Calculations on ordered Sr2.5Ca0.5Cd2 (space group P4/mmm) with r²SCAN yield an average DOS within approximately ±0.2 eV of the Fermi level of 0.776 states/eV per atom.